one adsorbed Al atom on an Hf(0001) substrate by PBEsol => shortest distance to an Hf atom at the transition state of the lowest-barrier hop 2.74 Å, adatom height at the transition state of the easiest hop, relative to the clean surface's outermost atom 2.11 Å, size of the adatom's Hirshfeld spin moment at the activated state of the easiest hop 0.00 μ_B